Computed values

Within GGA-PBEsol, a scandium dopant on a plutonium site in PuRu2Si2 (space group I4/mmm) (1 out of 5) is found to have an a of 4.097 Å, a c lattice constant of 9.593 Å, an avg. dopant–NN distance (16 neighbors) of 3.141 Å and a relative change in mean atomic volume of -1.066 %.
Within r²SCAN, PtAu5Sn6Sb6 (space group R3) (closely spaced dopants) is found to have an a of 13.67 Å, a c lattice constant of 16.77 Å and a closest separation of the Pt atom pair of 2.836 Å.